Task: estimate the r2SCAN result for tetragonal beryllium zinc telluride BeZnTe2 (#115) ([110] axis strained by +1.6%, remaining dimensions unchanged).
Answer: energy relative to the unstrained cell 1.450 meV/atom and uniaxial stress, positive in tension 1.320 GPa

Q: What does HSE06 give for LaRhPb3 (I4mm)?
A: The density of states within about 0.2 eV of the Fermi level is 0.296 states/eV per atom.

Task: estimate the PBEsol result for BeMgZn2Te4 (P-42m).
Answer: lowest optical phonon at the zone centre (negative if imaginary) 52.78 cm⁻¹

Q: What does PBEsol give for tetragonal intermetallic VSn (#139)?
A: The resistivity times mean free path, ρλ (in the basal plane) is 10.49 10⁻¹⁶ Ω m², the resistivity times mean free path, ρλ (along c) is 56.91 10⁻¹⁶ Ω m² and the energy relative to the P6/mmm structure is 16.90 meV/atom.